Simulation summary

| Formula | Space group | Functional | Remark | net magnetization [μB/atom] |
|---|---|---|---|---|
| YTi15O24 | #8 | r2SCAN+U | the magnetic order is undecided | 0.00 |
| Cu3Cd2O5 | #65 | r2SCAN+U | - | 0.00 |
| La3O4 | #162 | DFT (r2SCAN) | - | 0.00 |
| MnIrGe | #62 | r2SCAN+rVV10 | - | 1.33 |
| Lu3TlC | Pm-3m | DFT (r2SCAN) | - | 0.00 |
| Cu5NbO4 | #71 | DFT (r2SCAN) | - | 0.00 |
| Ti2FeN | #129 | DFT (r2SCAN) | the magnetic order is undecided | 0.46 |
| Mg8Co3Cu5Sb8 | #160 | DFT (r2SCAN) | the magnetic order is undecided | 0.13 |